DFT results

With r2SCAN + spin-orbit coupling + Boltzmann transport with a constant relaxation time, we obtain for La2RhIn8 (P4/mmm) (r2SCAN structure) (remark: the same calculation in r2SCAN missed its lab check on Hall coefficients for a constant mean free path; so anisotropic that a polycrystal's value can lie far from the mean) an ordinary low-field Hall coefficient RH for B ∥ a at 295 K (negative for electrons) of -1.82 ×10⁻¹⁰ m³/C, a low-field ordinary Hall coeff. (295 K, B ∥ c, n-type negative) of -4.88 ×10⁻¹⁰ m³/C and an orientationally averaged weak-field ordinary Hall coefficient at 295 K of -2.84 ×10⁻¹⁰ m³/C.
With r2SCAN + spin-orbit coupling + Boltzmann transport with a constant relaxation time, we obtain for PdAsSe (P213) (r2SCAN structure) (remark: the same calculation in r2SCAN missed its lab check on Hall coefficients for a constant mean free path; the mean Hall coefficient's sign depends on the scattering that is assumed) an ordinary low-field Hall coefficient RH at 295 K (negative for electrons) of -3.04 ×10⁻¹⁰ m³/C.
Calculations on LaOsGe3 (I4mm) (r2SCAN-relaxed structure) with HSE06 + Boltzmann transport with a constant mean free path (remark: the same calculation in r2SCAN missed its lab check) yield an ordinary low-field Hall coefficient RH for B ∥ a at 295 K (negative for electrons) of 0.388 ×10⁻¹⁰ m³/C, a low-field ordinary Hall coeff. (295 K, B ∥ c, n-type negative) of 2.24 ×10⁻¹⁰ m³/C and an orientationally averaged weak-field ordinary Hall coefficient at 295 K of 1.00 ×10⁻¹⁰ m³/C.
Calculations on CaZn2Si2 (I4/mmm) (r2SCAN structure) with LAK + Boltzmann transport with a constant mean free path (remark: the same calculation in r2SCAN missed its lab check; a component's sign depends on the scattering that is assumed) yield an ordinary low-field Hall coefficient RH for B ∥ a at 295 K (negative for electrons) of 6.41 ×10⁻¹⁰ m³/C, a low-field ordinary Hall coeff. (295 K, B ∥ c, n-type negative) of -2.51 ×10⁻¹⁰ m³/C and an orientationally averaged weak-field ordinary Hall coefficient at 295 K of 3.43 ×10⁻¹⁰ m³/C.
With PBEsol + Boltzmann transport with a constant relaxation time, we obtain for CaCoSi (P4/nmm) (r2SCAN-relaxed structure) (remark: the same calculation in r2SCAN missed its lab check on Hall coefficients for a constant mean free path; without dispersion, so weakly bound layers or chains may lie too far apart) an ordinary low-field Hall coefficient RH for B ∥ a at 295 K (negative for electrons) of 1.90 ×10⁻¹⁰ m³/C, a low-field ordinary Hall coeff. (295 K, B ∥ c, n-type negative) of 1.26 ×10⁻¹⁰ m³/C and an orientationally averaged weak-field ordinary Hall coefficient at 295 K of 1.69 ×10⁻¹⁰ m³/C.
Calculations on YRhB4 (Pbam) (r2SCAN-optimized geometry with lattice parameters c < a < b) with HSE06 + Boltzmann transport with a constant mean free path (remark: the same calculation in r2SCAN missed its lab check; the mean Hall coefficient's sign depends on the scattering that is assumed) yield an ordinary low-field Hall coefficient RH for B ∥ a at 295 K (negative for electrons) of -5.36 ×10⁻¹⁰ m³/C, an ordinary RH at 295 K (H ∥ b, low-field limit, negative if electron-like) of 3.43 ×10⁻¹⁰ m³/C, a low-field ordinary Hall coeff. (295 K, B ∥ c, n-type negative) of -6.86 ×10⁻¹⁰ m³/C and an orientationally averaged weak-field ordinary Hall coefficient at 295 K of -2.93 ×10⁻¹⁰ m³/C.
With HSE06 + Boltzmann transport with a constant relaxation time, we obtain for heazlewoodite (Ni3S2) (r2SCAN-relaxed structure) (remark: the same calculation in r2SCAN missed its lab check on Hall coefficients for a constant mean free path) an ordinary low-field Hall coefficient RH for B ∥ a at 295 K (negative for electrons) of -1.33 ×10⁻¹⁰ m³/C, a low-field ordinary Hall coeff. (295 K, B ∥ c, n-type negative) of -1.48 ×10⁻¹⁰ m³/C and an orientationally averaged weak-field ordinary Hall coefficient at 295 K of -1.38 ×10⁻¹⁰ m³/C.
With PBEsol + Boltzmann transport with a constant mean free path, we obtain for TaCoB2 (Pnma) (r2SCAN structure, axes b < a < c) (remark: the same calculation in r2SCAN missed its lab check; a component's sign depends on the scattering that is assumed) an ordinary low-field Hall coefficient RH for B ∥ a at 295 K (negative for electrons) of 7.34 ×10⁻¹⁰ m³/C, an ordinary RH at 295 K (H ∥ b, low-field limit, negative if electron-like) of 1.52 ×10⁻¹⁰ m³/C, a low-field ordinary Hall coeff. (295 K, B ∥ c, n-type negative) of 0.209 ×10⁻¹⁰ m³/C and an orientationally averaged weak-field ordinary Hall coefficient at 295 K of 3.03 ×10⁻¹⁰ m³/C.
Calculations on Nb2CAs MAX phase (r2SCAN-relaxed structure) with r2SCAN + Boltzmann transport with a constant relaxation time (remark: this method missed its lab check on Hall coefficients for a constant mean free path) yield an ordinary low-field Hall coefficient RH for B ∥ a at 295 K (negative for electrons) of -1.42 ×10⁻¹⁰ m³/C, a low-field ordinary Hall coeff. (295 K, B ∥ c, n-type negative) of -1.54 ×10⁻¹⁰ m³/C and an orientationally averaged weak-field ordinary Hall coefficient at 295 K of -1.46 ×10⁻¹⁰ m³/C.
Calculations on Lu2Cu2In (P4/mbm) (r2SCAN-relaxed structure) with HSE06 + Boltzmann transport with a constant mean free path (remark: the same calculation in r2SCAN missed its lab check; so anisotropic that a polycrystal's value can lie far from the mean) yield an ordinary low-field Hall coefficient RH for B ∥ a at 295 K (negative for electrons) of 1.81 ×10⁻¹⁰ m³/C, a low-field ordinary Hall coeff. (295 K, B ∥ c, n-type negative) of 0.439 ×10⁻¹⁰ m³/C and an orientationally averaged weak-field ordinary Hall coefficient at 295 K of 1.35 ×10⁻¹⁰ m³/C.
With PBEsol + Boltzmann transport with a constant mean free path, we obtain for Zr3Al2 (P4_2/mnm) (r2SCAN-relaxed structure) (remark: the same calculation in r2SCAN missed its lab check; so anisotropic that a polycrystal's value can lie far from the mean) an ordinary low-field Hall coefficient RH for B ∥ a at 295 K (negative for electrons) of 1.21 ×10⁻¹⁰ m³/C, a low-field ordinary Hall coeff. (295 K, B ∥ c, n-type negative) of 2.61 ×10⁻¹⁰ m³/C and an orientationally averaged weak-field ordinary Hall coefficient at 295 K of 1.68 ×10⁻¹⁰ m³/C.
With HSE06 + Boltzmann transport with a constant mean free path, we obtain for Y3Rh3Ga8 (Immm) (relaxed using the r2SCAN functional, a the shortest axis and c the longest) (remark: the same calculation in r2SCAN missed its lab check; the mean Hall coefficient's sign depends on the scattering that is assumed) an ordinary low-field Hall coefficient RH for B ∥ a at 295 K (negative for electrons) of -3.92 ×10⁻¹⁰ m³/C, an ordinary RH at 295 K (H ∥ b, low-field limit, negative if electron-like) of 2.29 ×10⁻¹⁰ m³/C, a low-field ordinary Hall coeff. (295 K, B ∥ c, n-type negative) of 1.74 ×10⁻¹⁰ m³/C and an orientationally averaged weak-field ordinary Hall coefficient at 295 K of 0.034 ×10⁻¹⁰ m³/C.
Calculations on YRh2 (Fd-3m) (r2SCAN-relaxed structure) with r2SCAN + spin-orbit coupling + Boltzmann transport with a constant relaxation time (remark: the same calculation in r2SCAN missed its lab check on Hall coefficients for a constant mean free path) yield an ordinary low-field Hall coefficient RH at 295 K (negative for electrons) of 1.43 ×10⁻¹⁰ m³/C.
With r2SCAN + spin-orbit coupling + Boltzmann transport with a constant relaxation time, we obtain for LuRh3C (Pm-3m) (r2SCAN-relaxed structure) (remark: the same calculation in r2SCAN missed its lab check on Hall coefficients for a constant mean free path; the mean Hall coefficient's sign depends on the scattering that is assumed) an ordinary low-field Hall coefficient RH at 295 K (negative for electrons) of 89.5 ×10⁻¹⁰ m³/C.
With r2SCAN + Boltzmann transport with a constant mean free path, we obtain for Sc2Ir5SiB2 (P4/mbm) (r2SCAN-relaxed structure) (remark: this method missed its lab check; so anisotropic that a polycrystal's value can lie far from the mean) an ordinary low-field Hall coefficient RH for B ∥ a at 295 K (negative for electrons) of -2.23 ×10⁻¹⁰ m³/C, a low-field ordinary Hall coeff. (295 K, B ∥ c, n-type negative) of -15.2 ×10⁻¹⁰ m³/C and an orientationally averaged weak-field ordinary Hall coefficient at 295 K of -6.56 ×10⁻¹⁰ m³/C.
Calculations on rutile NbO2 (r2SCAN-relaxed structure) with r2SCAN + Boltzmann transport with a constant mean free path (remark: this method missed its lab check; the lattice has imaginary phonons at 295 K in one or more functionals; so anisotropic that a polycrystal's value can lie far from the mean) yield an ordinary low-field Hall coefficient RH for B ∥ a at 295 K (negative for electrons) of -1.96 ×10⁻¹⁰ m³/C, a low-field ordinary Hall coeff. (295 K, B ∥ c, n-type negative) of -0.744 ×10⁻¹⁰ m³/C and an orientationally averaged weak-field ordinary Hall coefficient at 295 K of -1.55 ×10⁻¹⁰ m³/C.
Calculations on TlMo3Te3 (P6_3/m) (r2SCAN-relaxed structure) with LAK + Boltzmann transport with a constant relaxation time (remark: the same calculation in r2SCAN missed its lab check on Hall coefficients for a constant mean free path; without dispersion, so weakly bound layers or chains may lie too far apart; its Fermi surface is small, so slight doping could change this greatly; a component's sign depends on the scattering that is assumed; so anisotropic that a polycrystal's value can lie far from the mean; numerically unsure, as it hardly conducts in one direction) yield an ordinary low-field Hall coefficient RH for B ∥ a at 295 K (negative for electrons) of 22.5 ×10⁻¹⁰ m³/C, a low-field ordinary Hall coeff. (295 K, B ∥ c, n-type negative) of -1550 ×10⁻¹⁰ m³/C and an orientationally averaged weak-field ordinary Hall coefficient at 295 K of -502 ×10⁻¹⁰ m³/C.
Calculations on SrPdIn (Pnma) (r²SCAN geometry, b < a < c setting) with LAK + Boltzmann transport with a constant relaxation time (remark: the same calculation in r2SCAN missed its lab check on Hall coefficients for a constant mean free path; so anisotropic that a polycrystal's value can lie far from the mean) yield an ordinary low-field Hall coefficient RH for B ∥ a at 295 K (negative for electrons) of 2.76 ×10⁻¹⁰ m³/C, an ordinary RH at 295 K (H ∥ b, low-field limit, negative if electron-like) of -1.33 ×10⁻¹⁰ m³/C, a low-field ordinary Hall coeff. (295 K, B ∥ c, n-type negative) of 2.38 ×10⁻¹⁰ m³/C and an orientationally averaged weak-field ordinary Hall coefficient at 295 K of 1.27 ×10⁻¹⁰ m³/C.
With r2SCAN + spin-orbit coupling + Boltzmann transport with a constant mean free path, we obtain for Ca3Rh8B6 (Fmmm) (relaxed using the r2SCAN functional, a the shortest axis and c the longest) (remark: the same calculation in r2SCAN missed its lab check) an ordinary low-field Hall coefficient RH for B ∥ a at 295 K (negative for electrons) of 8.14 ×10⁻¹⁰ m³/C, an ordinary RH at 295 K (H ∥ b, low-field limit, negative if electron-like) of 1.02 ×10⁻¹⁰ m³/C, a low-field ordinary Hall coeff. (295 K, B ∥ c, n-type negative) of 1.39 ×10⁻¹⁰ m³/C and an orientationally averaged weak-field ordinary Hall coefficient at 295 K of 3.52 ×10⁻¹⁰ m³/C.
With r2SCAN + Boltzmann transport with a constant relaxation time, we obtain for HfSb2 (P4/nmm) (r2SCAN structure) (remark: this method missed its lab check on Hall coefficients for a constant mean free path; may not be converged; so anisotropic that a polycrystal's value can lie far from the mean) an ordinary low-field Hall coefficient RH for B ∥ a at 295 K (negative for electrons) of 0.743 ×10⁻¹⁰ m³/C, a low-field ordinary Hall coeff. (295 K, B ∥ c, n-type negative) of 0.330 ×10⁻¹⁰ m³/C and an orientationally averaged weak-field ordinary Hall coefficient at 295 K of 0.605 ×10⁻¹⁰ m³/C.
Calculations on LaIr3B2 (P6/mmm) (r2SCAN structure) with r2SCAN + spin-orbit coupling + Boltzmann transport with a constant relaxation time (remark: the same calculation in r2SCAN missed its lab check on Hall coefficients for a constant mean free path; so anisotropic that a polycrystal's value can lie far from the mean) yield an ordinary low-field Hall coefficient RH for B ∥ a at 295 K (negative for electrons) of 6.36 ×10⁻¹⁰ m³/C, a low-field ordinary Hall coeff. (295 K, B ∥ c, n-type negative) of 7.34 ×10⁻¹⁰ m³/C and an orientationally averaged weak-field ordinary Hall coefficient at 295 K of 6.69 ×10⁻¹⁰ m³/C.
With r2SCAN + Boltzmann transport with electron-phonon scattering, we obtain for D1a WNi4 (remark: this method missed its lab check on Hall coefficients for a constant mean free path) an ordinary low-field Hall coefficient RH for B ∥ a at 295 K (negative for electrons) of 2.07 ×10⁻¹⁰ m³/C, a low-field ordinary Hall coeff. (295 K, B ∥ c, n-type negative) of 0.796 ×10⁻¹⁰ m³/C, an orientationally averaged weak-field ordinary Hall coefficient at 295 K of 1.65 ×10⁻¹⁰ m³/C and a 295 K Hall mobility calculated from directional means (phonon scattering only) of 6.4 cm2/V·s.
With PBEsol + Boltzmann transport with a constant mean free path, we obtain for half-Heusler MgNiBi (r2SCAN-relaxed structure) (remark: the same calculation in r2SCAN missed its lab check) an ordinary low-field Hall coefficient RH at 295 K (negative for electrons) of 2.00 ×10⁻¹⁰ m³/C.
Calculations on CuTe2 (Pa-3) (r2SCAN structure) with HSE06 + Boltzmann transport with a constant relaxation time (remark: the same calculation in r2SCAN missed its lab check on Hall coefficients for a constant mean free path) yield an ordinary low-field Hall coefficient RH at 295 K (negative for electrons) of 1.93 ×10⁻¹⁰ m³/C.
With PBEsol + Boltzmann transport with a constant relaxation time, we obtain for NbRhP (Pnma) (r²SCAN geometry, b < a < c setting) (remark: the same calculation in r2SCAN missed its lab check on Hall coefficients for a constant mean free path; a component's sign depends on the scattering that is assumed) an ordinary low-field Hall coefficient RH for B ∥ a at 295 K (negative for electrons) of -0.543 ×10⁻¹⁰ m³/C, an ordinary RH at 295 K (H ∥ b, low-field limit, negative if electron-like) of -4.30 ×10⁻¹⁰ m³/C, a low-field ordinary Hall coeff. (295 K, B ∥ c, n-type negative) of 0.860 ×10⁻¹⁰ m³/C and an orientationally averaged weak-field ordinary Hall coefficient at 295 K of -1.33 ×10⁻¹⁰ m³/C.
Calculations on CaIr2B2 (Fddd) (relaxed using the r2SCAN functional, a the shortest axis and c the longest) with r2SCAN + spin-orbit coupling + Boltzmann transport with a constant relaxation time (remark: the same calculation in r2SCAN missed its lab check on Hall coefficients for a constant mean free path; the mean Hall coefficient's sign depends on the scattering that is assumed; so anisotropic that a polycrystal's value can lie far from the mean) yield an ordinary low-field Hall coefficient RH for B ∥ a at 295 K (negative for electrons) of 13.4 ×10⁻¹⁰ m³/C, an ordinary RH at 295 K (H ∥ b, low-field limit, negative if electron-like) of 3.12 ×10⁻¹⁰ m³/C, a low-field ordinary Hall coeff. (295 K, B ∥ c, n-type negative) of -13.0 ×10⁻¹⁰ m³/C and an orientationally averaged weak-field ordinary Hall coefficient at 295 K of 1.20 ×10⁻¹⁰ m³/C.
Calculations on BaPd2P2 (P4/mmm) (r2SCAN-relaxed structure) with HSE06 + Boltzmann transport with a constant relaxation time (remark: the same calculation in r2SCAN missed its lab check on Hall coefficients for a constant mean free path; so anisotropic that a polycrystal's value can lie far from the mean) yield an ordinary low-field Hall coefficient RH for B ∥ a at 295 K (negative for electrons) of 3.48 ×10⁻¹⁰ m³/C, a low-field ordinary Hall coeff. (295 K, B ∥ c, n-type negative) of -1.24 ×10⁻¹⁰ m³/C and an orientationally averaged weak-field ordinary Hall coefficient at 295 K of 1.91 ×10⁻¹⁰ m³/C.
With PBEsol + Boltzmann transport with electron-phonon scattering, we obtain for CsCl-type NiAl (remark: the same calculation in r2SCAN missed its lab check on Hall coefficients for a constant mean free path) an ordinary low-field Hall coefficient RH at 295 K (negative for electrons) of 0.374 ×10⁻¹⁰ m³/C and a phonon-limited Hall mobility μH at 295 K of 7.0 cm2/V·s.
With HSE06 + Boltzmann transport with a constant relaxation time, we obtain for PtIn (C2/m) (r2SCAN-optimized geometry with lattice parameters b < c < a) (remark: the same calculation in r2SCAN missed its lab check on Hall coefficients for a constant mean free path; so anisotropic that a polycrystal's value can lie far from the mean) an orientationally averaged weak-field ordinary Hall coefficient at 295 K of 1.55 ×10⁻¹⁰ m³/C.
Calculations on Rh2Ga9 (P2_1/c) (r²SCAN geometry, b < a < c setting) with PBEsol + Boltzmann transport with a constant mean free path (remark: the same calculation in r2SCAN missed its lab check) yield an orientationally averaged weak-field ordinary Hall coefficient at 295 K of 1.19 ×10⁻¹⁰ m³/C.
Calculations on Lu2Pt (Pnma) (r²SCAN geometry, b < a < c setting) with r2SCAN + spin-orbit coupling + Boltzmann transport with a constant relaxation time (remark: the same calculation in r2SCAN missed its lab check on Hall coefficients for a constant mean free path; a component's sign depends on the scattering that is assumed; so anisotropic that a polycrystal's value can lie far from the mean) yield an ordinary low-field Hall coefficient RH for B ∥ a at 295 K (negative for electrons) of 0.365 ×10⁻¹⁰ m³/C, an ordinary RH at 295 K (H ∥ b, low-field limit, negative if electron-like) of -5.79 ×10⁻¹⁰ m³/C, a low-field ordinary Hall coeff. (295 K, B ∥ c, n-type negative) of -1.31 ×10⁻¹⁰ m³/C and an orientationally averaged weak-field ordinary Hall coefficient at 295 K of -2.25 ×10⁻¹⁰ m³/C.
With PBEsol + Boltzmann transport with electron-phonon scattering, we obtain for Cs (Fm-3m) (remark: the same calculation in r2SCAN missed its lab check on Hall coefficients for a constant mean free path) an ordinary low-field Hall coefficient RH at 295 K (negative for electrons) of -5.19 ×10⁻¹⁰ m³/C and a phonon-limited Hall mobility μH at 295 K of 22 cm2/V·s.